At the r²SCAN+rVV10 level, W₆NdS₈ (R-3, #148) shows an ωp,max of 2.35 eV and a maximum-to-median ratio of the three principal plasma frequencies of 2.18.